Crystal	System	Theory	Remark	Result
the aqueous cleavage of the Hf-N bond of Hf(OH)3-NH2 (a cluster model of the oxidised surface of a nitride of Hf) by water	3 further explicit waters, in pure water, hydrolysis	LC-ωPBE-D3(BJ)/SMD//B3LYP-D4	this method missed its lab check; the metal has fewer neighbors than in many solids, so may react far more easily than its film; the metal may hold too few waters; ωB97M-V's barriers on metals are below measured ones	largest free energy barrier at 25 °C measured from the reactants or any preceding minimum 57.7 kJ mol⁻¹; log10 of the reaction rate per bond in 1/s from the Eyring equation for pure water at 25 °C 2.7
oxidative attack of HO2⁻ on the Si–Si bond of the SiH2(SiH3)–SiH3 cluster model of Si in water	3 extra explicit H2O, [etchant] = 1 M, multistep oxidation, not the lowest path found	DLPNO-CCSD(T)/CBS//B3LYP-D4 plus ωB97M-V/SMD solvation	this method missed its lab check	largest free energy barrier at 25 °C measured from the reactants or any preceding minimum 51.5 kJ mol⁻¹
the aqueous cleavage of the Ge-O bond of Ge(OH)3-OSiH3 (a cluster model of SiGe's oxide) by H2O2 (keeping its O-O bond)	3 further explicit waters, etchant at 1 mol/L, associative path	ωB97M-V/SMD//B3LYP-D4	this method missed its lab check	largest free energy barrier at 25 °C measured from the reactants or any preceding minimum 70.9 kJ mol⁻¹; base-10 logarithm of the per-bond Eyring rate in s⁻¹ at 25 °C and an etchant concentration of 1 mol L⁻¹ 0.4; per-bond log_10(k_TST/L mol⁻¹ s⁻¹) at 25 °C in the dilute limit 0.4
the aqueous cleavage of the Si-Sn bond of Si(OH)3-SnH3 (a cluster model of SiGeSn) by HF2⁻	3 further explicit waters, etchant at 1 mol/L, associative path	ωB97M-V/SMD//B3LYP-D4	this method missed its lab check	largest free energy barrier at 25 °C measured from the reactants or any preceding minimum 38.5 kJ mol⁻¹; base-10 logarithm of the per-bond Eyring rate in s⁻¹ at 25 °C and an etchant concentration of 1 mol L⁻¹ 6.0; per-bond log_10(k_TST/L mol⁻¹ s⁻¹) at 25 °C in the dilute limit 6.0
Si–O bond cleavage in Si(CH3)3-OSi(OH)3 (silylated oxide or low-k film cluster model) by H2F3⁻ in aqueous solution	3 added explicit waters, c(etchant) = 1 mol/L, associative path instead of the lowest path located	ωB97M-V/SMD//B3LYP-D4	this method missed its lab check	largest free energy barrier at 25 °C measured from the reactants or any preceding minimum 86.7 kJ mol⁻¹
aqueous cleavage of the In-O bond of In(OH)2(H2O)-OSn(OH)3 (a cluster model of an oxide of In, Ga, Zn or Sn, such as IGZO or ITO) by OH⁻	explicit solvation by 3 extra waters, 1 molar etchant, hydrolytic mechanism	LC-ωPBE-D3(BJ)/SMD//B3LYP-D4	this method missed its lab check; the metal has fewer neighbors than in many solids, so may react far more easily than its film; the metal may hold too few waters; ωB97M-V's barriers on metals are below measured ones; forms with a further bridge, which can be much lower, were left out	largest free energy barrier at 25 °C measured from the reactants or any preceding minimum 37.8 kJ mol⁻¹; base-10 logarithm of the per-bond Eyring rate in s⁻¹ at 25 °C and an etchant concentration of 1 mol L⁻¹ 6.2
Ge(SiH3)F2-H + CH3CO3H reaction in water (Ge-H bond oxidation, SiGe cluster model)	3 extra explicit H2O, [etchant] = 1 M, multistep oxidation, not the lowest path found	ωB97M-V/C-PCM//B3LYP-D4	this method missed its lab check; rough, as a constrained structure stands in for a saddle; probably too high, as this functional overestimates saddles with a long O-O bond; ωB97M-V's barriers for Ge and SiGe are far above those from measured etch rates	largest free energy barrier at 25 °C measured from the reactants or any preceding minimum 139.3 kJ mol⁻¹
the aqueous cleavage of the Ge-Si bond of Ge(SiH3)(OH)2-SiH3 (a cluster model of SiGe) by HF with H3O⁺	3 further explicit waters, etchant at 1 mol/L, its parts already together, an alternative to the lowest path found, associative path	r2SCAN-D4/SMD//B3LYP-D4	this method missed its lab check; ωB97M-V's barriers for Ge and SiGe are far above those from measured etch rates	largest free energy barrier at 25 °C measured from the reactants or any preceding minimum 157.4 kJ mol⁻¹
Si(NH2)F2-NHSiH3 + HF reaction in water (Si–N bond breaking, silicon nitride cluster model)	3 added explicit waters, c(etchant) = 1 mol/L, associative path instead of the lowest path located	PBE0-D3(BJ)/SMD//B3LYP-D4	this method missed its lab check; ωB97M-V's Si-N barriers are far below those from measured etch rates	largest free energy barrier at 25 °C measured from the reactants or any preceding minimum 40.8 kJ mol⁻¹
aqueous reaction of H2O2 with GeF3-GeH3 (a model cluster for germanium) that oxidizes the Ge–Ge bond	with 3 extra water molecules treated explicitly, 1 mol L⁻¹ etchant, oxidation via a multistep mechanism	ωB97M-V/SMD//B3LYP-D4	this method missed its lab check; B3LYP-D4 and ωB97M-V disagree, so the saddle may be misplaced; ωB97M-V's barriers for Ge and SiGe are far above those from measured etch rates	largest free energy barrier at 25 °C measured from the reactants or any preceding minimum 88.1 kJ mol⁻¹; base-10 logarithm of the per-bond Eyring rate in s⁻¹ at 25 °C and an etchant concentration of 1 mol L⁻¹ -2.6; per-bond log_10(k_TST/L mol⁻¹ s⁻¹) at 25 °C in the dilute limit -2.6
aqueous reaction Si(NHSiH3)F2-NHSiH3 + F⁻ (Si–N cleavage, SiN_x cluster model)	3 extra explicit H2O, [etchant] = 1 M, associative pathway	PBE0-D3(BJ)/SMD//B3LYP-D4	this method missed its lab check; ωB97M-V's Si-N barriers are far below those from measured etch rates	Gibbs energy of activation at 25 °C taken as the largest increase from the reactants or any preceding minimum on or off the reaction path 61.9 kJ mol⁻¹; base-10 logarithm of the per-bond Eyring rate in s⁻¹ at 25 °C and an etchant concentration of 1 mol L⁻¹ 1.9
aqueous Ga(OH)2(H2O)-SbH2 + H3PO4 reaction (Ga–Sb cleavage, GaSb cluster model)	explicit solvation by 3 further H2O, 1 mol dm⁻³ etchant, mechanism in which the metal first coordinates the new ligand	ωB97M-V/SMD//B3LYP-D4	this method missed its lab check; the metal has fewer neighbors than in many solids, so may react far more easily than its film; the metal may hold too few waters; ωB97M-V's barriers on metals are below measured ones	largest free energy barrier at 25 °C measured from the reactants or any preceding minimum 91.4 kJ mol⁻¹; base-10 logarithm of the per-bond Eyring rate in s⁻¹ at 25 °C and an etchant concentration of 1 mol L⁻¹ -3.2
the aqueous cleavage of the Si-H bond of SiH(SiH3)2-H (a cluster model of silicon) by HF2⁻	1 further explicit water, etchant at 1 mol/L, associative path	LC-ωPBE-D3(BJ)/SMD//B3LYP-D4	this method missed its lab check; B3LYP-D4 and ωB97M-V disagree, so the saddle may be misplaced; with so few waters the separated reactants lie too high, so the etchant seems too reactive	largest free energy barrier at 25 °C measured from the reactants or any preceding minimum 97.0 kJ mol⁻¹; base-10 logarithm of the per-bond Eyring rate in s⁻¹ at 25 °C and an etchant concentration of 1 mol L⁻¹ -4.2
Ge–Ge oxidation in GeF3–GeH3 (Ge cluster model) by CH3CO3H(aq)	3 extra explicit H2O, [etchant] = 1 M, multistep oxidation, not the lowest path found	LC-ωPBE-D3(BJ)/SMD//B3LYP-D4	this method missed its lab check; ωB97M-V's barriers for Ge and SiGe are far above those from measured etch rates	largest free energy barrier at 25 °C measured from the reactants or any preceding minimum 114.0 kJ mol⁻¹
aqueous-phase Ta–O bond scission in the Ta2O5 cluster model TaO(OH)2-OTaO(OH)2 by HO2⁻ without O–O cleavage in the anion	3 addl. explicit H2O, 1 M etchant, alt. path (not lowest found), ligand association at the metal first	ωB97M-V/C-PCM//B3LYP-D4	this method missed its lab check; rough, as a constrained structure stands in for a saddle; the metal has fewer neighbors than in many solids, so may react far more easily than its film; the metal may hold too few waters; ωB97M-V's barriers on metals are below measured ones; forms with a further bridge, which can be much lower, were left out	largest free energy barrier at 25 °C measured from the reactants or any preceding minimum 70.5 kJ mol⁻¹
Ge–Si bond oxidation in GeH(SiH3)2-SiH3 (SiGe model cluster) by aqueous HO2⁻	with 3 extra water molecules treated explicitly, 1 mol L⁻¹ etchant, oxidation via a multistep mechanism	ωB97M-V/C-PCM//B3LYP-D4	this method missed its lab check; ωB97M-V's barriers for Ge and SiGe are far above those from measured etch rates	largest free energy barrier at 25 °C measured from the reactants or any preceding minimum 42.8 kJ mol⁻¹; base-10 logarithm of the per-bond Eyring rate in s⁻¹ at 25 °C and an etchant concentration of 1 mol L⁻¹ 5.3
aqueous Si–N bond cleavage by HF2⁻ at a Si(OH)-NH corner site of the Si4(NH)6 cage model of silicon nitride (other corners H-terminated)	3 added explicit waters, c(etchant) = 1 mol/L, associative path instead of the lowest path located	LC-ωPBE-D3(BJ)/SMD//B3LYP-D4	this method missed its lab check; ωB97M-V's Si-N barriers are far below those from measured etch rates	largest free energy barrier at 25 °C measured from the reactants or any preceding minimum 35.2 kJ mol⁻¹
Si-H bond breaking in Si(OH)F2-H (etch species: HF2⁻, solvent: water)	3 added explicit waters, c(etchant) = 1 mol/L, associative path instead of the lowest path located	PBE0-D3(BJ)/SMD//B3LYP-D4	this method missed its lab check	largest free energy barrier at 25 °C measured from the reactants or any preceding minimum 49.2 kJ mol⁻¹
aqueous-phase Ge–Ge cleavage reaction of GeH2F-GeH3 (a cluster model for Ge) with F⁻	1 M etchant, +3 explicit H2O, direct reaction, no adduct formed	PBE0-D3(BJ)/SMD//B3LYP-D4	this method missed its lab check; ωB97M-V's barriers for Ge and SiGe are far above those from measured etch rates	largest free energy barrier at 25 °C measured from the reactants or any preceding minimum 130.7 kJ mol⁻¹; base-10 logarithm of the per-bond Eyring rate in s⁻¹ at 25 °C and an etchant concentration of 1 mol L⁻¹ -10.1
aqueous cleavage of the Si-O bond of Si(OH)3-OH by NH2OH (by its O)	3 added explicit waters, c(etchant) = 1 mol/L, associative path instead of the lowest path located	LC-ωPBE-D3(BJ)/SMD//B3LYP-D4	this method missed its lab check; a structure keeps a stray imaginary mode	largest free energy barrier at 25 °C measured from the reactants or any preceding minimum 75.2 kJ mol⁻¹
aqueous cleavage of the Ti-N bond of Ti(OOH)(OH)2-NHTi(OH)3 (a cluster model of titanium nitride in peroxide) by F⁻	explicit solvation by 3 further H2O, 1 mol dm⁻³ etchant, mechanism in which the metal first coordinates the new ligand	ωB97M-V/C-PCM//B3LYP-D4	this method missed its lab check; the metal has fewer neighbors than in many solids, so may react far more easily than its film; the metal may hold too few waters; ωB97M-V's barriers on metals are below measured ones; forms with a further bridge, which can be much lower, were left out	largest free energy barrier at 25 °C measured from the reactants or any preceding minimum 25.9 kJ mol⁻¹; base-10 logarithm of the per-bond Eyring rate in s⁻¹ at 25 °C and an etchant concentration of 1 mol L⁻¹ 8.3
Ge–Si bond cleavage by aqueous HF2⁻ in Ge(OSiH3)(SiH3)2-SiH3 (a cluster model of SiGe beneath its native oxide)	3 extra explicit H2O, [etchant] = 1 M, associative pathway	r2SCAN-D4/SMD//B3LYP-D4	this method missed its lab check; ωB97M-V's barriers for Ge and SiGe are far above those from measured etch rates	largest free energy barrier at 25 °C measured from the reactants or any preceding minimum 142.2 kJ mol⁻¹; base-10 logarithm of the per-bond Eyring rate in s⁻¹ at 25 °C and an etchant concentration of 1 mol L⁻¹ -12.1
water attack on a Si(OH)3-CH2SiH3 cluster representing SiC or SiCO with Si–C bond rupture in aqueous medium	extra explicit H2O: 4, medium: pure water, mechanism: associative	PBE0-D3(BJ)/SMD//B3LYP-D4	this method missed its lab check	largest free energy barrier at 25 °C measured from the reactants or any preceding minimum 171.9 kJ mol⁻¹; log10 of the reaction rate per bond in 1/s from the Eyring equation for pure water at 25 °C -17.3
aqueous cleavage of the Si-O bond of Si(OSi(OH)3)(OH)2-OSi(OH)3 (a cluster model of SiO2) by HF2⁻	3 extra explicit H2O, [etchant] = 1 M, associative pathway	r2SCAN-D4/SMD//B3LYP-D4	this method missed its lab check	largest free energy barrier at 25 °C measured from the reactants or any preceding minimum 42.0 kJ mol⁻¹; base-10 logarithm of the per-bond Eyring rate in s⁻¹ at 25 °C and an etchant concentration of 1 mol L⁻¹ 5.4
aqueous oxidation of the Si-H bond of Si(OH)-H on an edge of a ten-atom cage cut from silicon and capped with H, as on a (100) face (a cluster model of silicon) by peracetic acid	with 3 extra water molecules treated explicitly, 1 mol L⁻¹ etchant, oxidation via a multistep mechanism	LC-ωPBE-D3(BJ)/SMD//B3LYP-D4	this method missed its lab check	largest free energy barrier at 25 °C measured from the reactants or any preceding minimum 111.4 kJ mol⁻¹; base-10 logarithm of the per-bond Eyring rate in s⁻¹ at 25 °C and an etchant concentration of 1 mol L⁻¹ -6.7
Si–O bond cleavage in the silicon oxynitride cluster model Si(OSiH3)2(NH2)-OSiH3 by HF in aqueous solution	3 extra explicit H2O, [etchant] = 1 M, associative pathway	ωB97M-V/C-PCM//B3LYP-D4	this method missed its lab check; probably overstates the barrier, as another protonated group would leave first	largest free energy barrier at 25 °C measured from the reactants or any preceding minimum 39.4 kJ mol⁻¹; base-10 logarithm of the per-bond Eyring rate in s⁻¹ at 25 °C and an etchant concentration of 1 mol L⁻¹ 5.9
reaction of the F⁻ anion with SiF3–OSi(OH)F2 (model compound for SiO2) that cleaves the Si–O linkage in water	3 extra explicit H2O, [etchant] = 1 M, associative pathway	ωB97M-V/SMD//B3LYP-D4	this method missed its lab check	largest free energy barrier at 25 °C measured from the reactants or any preceding minimum 38.9 kJ mol⁻¹; base-10 logarithm of the per-bond Eyring rate in s⁻¹ at 25 °C and an etchant concentration of 1 mol L⁻¹ 6.0
aqueous cleavage of the Ge-O bond of Ge(OH)2F-OSiH3 (a cluster model of SiGe's oxide) by H2O2 (keeping its O-O bond)	3 extra explicit H2O, [etchant] = 1 M, associative pathway	r2SCAN-D4/SMD//B3LYP-D4	this method missed its lab check	largest free energy barrier at 25 °C measured from the reactants or any preceding minimum 43.8 kJ mol⁻¹; base-10 logarithm of the per-bond Eyring rate in s⁻¹ at 25 °C and an etchant concentration of 1 mol L⁻¹ 5.1
the aqueous cleavage of the Si-O bond of SiF2-O in the ring SiF2O(SiH2O)3 (a cluster model of SiO2) by F⁻	3 further explicit waters, etchant at 1 mol/L, an alternative to the lowest path found, associative path	ωB97M-V/SMD//B3LYP-D4	this method missed its lab check	largest free energy barrier at 25 °C measured from the reactants or any preceding minimum 51.6 kJ mol⁻¹
reaction of the F⁻ anion with GeH(SiH3)F–SiH3 (model compound for SiGe) that cleaves the Ge–Si linkage in water	3 extra explicit H2O, [etchant] = 1 M, associative pathway	PBE0-D3(BJ)/SMD//B3LYP-D4	this method missed its lab check; ωB97M-V's barriers for Ge and SiGe are far above those from measured etch rates	largest free energy barrier at 25 °C measured from the reactants or any preceding minimum 147.7 kJ mol⁻¹; base-10 logarithm of the per-bond Eyring rate in s⁻¹ at 25 °C and an etchant concentration of 1 mol L⁻¹ -13.1
aqueous Ga(OH)2(H2O)-PH2 + OH⁻ reaction (Ga–P cleavage, GaP cluster model)	no further explicit waters, etchant at 1 mol/L, an alternative to the lowest path found, hydrolysis	PBE0-D3(BJ)/SMD//B3LYP-D4	this method missed its lab check; the metal has fewer neighbors than in many solids, so may react far more easily than its film; the metal may hold too few waters; with so few waters the separated reactants lie too high, so the etchant seems too reactive; ωB97M-V's barriers on metals are below measured ones	largest free energy barrier at 25 °C measured from the reactants or any preceding minimum 119.0 kJ mol⁻¹
aqueous cleavage of the B-O bond of B(OH)2-OPO(OH)2 (a cluster model of borophosphosilicate glass) by HF	3 extra explicit H2O, [etchant] = 1 M, associative pathway	r2SCAN-D4/SMD//B3LYP-D4	this method missed its lab check	largest free energy barrier at 25 °C measured from the reactants or any preceding minimum 24.8 kJ mol⁻¹; base-10 logarithm of the per-bond Eyring rate in s⁻¹ at 25 °C and an etchant concentration of 1 mol L⁻¹ 8.4